DFT results

Rb2MnI6 in Fm-3m was studied in HSE06, where its computed band gap in one spin channel equals 3.19 eV.
Within r²SCAN, Cd4Al6PoO12 in I-43m is found to have a DOS effective mass m$_d$* of the conduction band of 0.33 m₀, a N$_c$ at 300 K of 4.8e+18 cm^-3, an energy separation to the next conduction band of 2.58 eV, an effective mass of holes of 11 m₀, a hole density-of-states effective mass of 27 m₀ and a N$_v$ at 300 K of 3.5e+21 cm^-3.